Calculated properties

the intermediate in the aqueous oxidation of the Ge-Ge bond of GeH2F-GeH3 (a cluster model of germanium) by HO2⁻, 3 further explicit waters, etchant at 1 mol/L, multistep oxidation; at this point: adduct / ωB97M-V/SMD//B3LYP-D4 / Ge-Ge Wiberg bond order (bond to the leaving group) 0.96 / intrinsic atomic orbital charge on the central Ge 0.71 e / intrinsic atomic orbital charge on the leaving Ge 0.23 e / Ge-O Wiberg bond order (new bond) 0.45
second transition state in the aqueous cleavage of the Ge-Ge bond of Ge(GeH3)(OH)2-GeH3 (a cluster model of germanium) by HF2⁻, 3 further explicit waters, etchant at 1 mol/L, associative path; at this point: Ge-Ge breaks and H transfer / ωB97M-V/SMD//B3LYP-D4 / Ge-Ge Wiberg bond order (bond to the leaving group) 0.28 / intrinsic atomic orbital charge on the central Ge 1.27 e / intrinsic atomic orbital charge on the leaving Ge -0.27 e
the first intermediate in the aqueous cleavage of the Ge-Ge bond of Ge(GeH3)(OH)2-GeH3 (a cluster model of germanium) by HF, 3 further explicit waters, etchant at 1 mol/L, associative path; at this point: adduct / ωB97M-V/SMD//B3LYP-D4 / Ge-Ge Wiberg bond order (bond to the leaving group) 0.93 / intrinsic atomic orbital charge on the central Ge 0.96 e / intrinsic atomic orbital charge on the leaving Ge 0.25 e / Ge-F Wiberg bond order (new bond) 0.34
first intermediate in the aqueous cleavage of the Ge-Ge bond of GeH(GeH3)F-GeH3 (a cluster model of germanium) by HF, 3 further explicit waters, etchant at 1 mol/L, associative path; at this point: adduct / ωB97M-V/SMD//B3LYP-D4 / Ge-Ge Wiberg bond order (bond to the leaving group) 0.97 / intrinsic atomic orbital charge on the central Ge 0.63 e / intrinsic atomic orbital charge on the leaving Ge 0.27 e
first intermediate in the aqueous cleavage of the Ge-Ge bond of Ge(GeH3)(OH)2-GeH3 (a cluster model of germanium) by HF with HCl, 3 further explicit waters, etchant at 1 mol/L, its parts already together, associative path; at this point: adduct / ωB97M-V/SMD//B3LYP-D4 / Ge-Ge Wiberg bond order (bond to the leaving group) 0.94 / intrinsic atomic orbital charge on the central Ge 0.90 e / intrinsic atomic orbital charge on the leaving Ge 0.33 e / Ge-F Wiberg bond order (new bond) 0.51
first intermediate in the aqueous cleavage of the Ge-Ge bond of Ge(SiH3)2(OH)-GeH3 (a cluster model of SiGe) by HF2⁻, 3 further explicit waters, etchant at 1 mol/L, direct path with no adduct; at this point: with the bond broken and a new group on the center / ωB97M-V/SMD//B3LYP-D4 / Ge-Ge Wiberg bond order (bond to the leaving group) 0.05 / intrinsic atomic orbital charge on the central Ge 0.86 e / intrinsic atomic orbital charge on the leaving Ge -0.33 e / Ge-F Wiberg bond order (new bond) 0.54
the second transition state in the aqueous cleavage of the Ge-Ge bond of GeHF2-GeH3 (a cluster model of germanium) by F⁻, 3 further explicit waters, etchant at 1 mol/L, associative path; at this point: Ge-O forms / ωB97M-V/SMD//B3LYP-D4 / Ge-Ge Wiberg bond order (bond to the leaving group) 0.90 / intrinsic atomic orbital charge on the central Ge 1.19 e / intrinsic atomic orbital charge on the leaving Ge 0.22 e / Ge-O Wiberg bond order (forming bond) 0.13
first intermediate in the aqueous cleavage of the Ge-Ge bond of GeH(OH)2-GeH3 (a cluster model of germanium) by HF, 3 further explicit waters, etchant at 1 mol/L, associative path; at this point: adduct / ωB97M-V/SMD//B3LYP-D4 / Ge-Ge Wiberg bond order (bond to the leaving group) 0.93 / intrinsic atomic orbital charge on the central Ge 1.08 e / intrinsic atomic orbital charge on the leaving Ge 0.24 e / Ge-F Wiberg bond order (new bond) 0.37